Crystal  System  Functional  Zr-Ge distance [Å]  Shortest Zr-Cl distance [Å]
gaseous Zr(GeH3)Cl3⁺  doublet, rearranged, cation of: trichloro(germyl)zirconium  ωB97X-D3(BJ)  2.857  2.277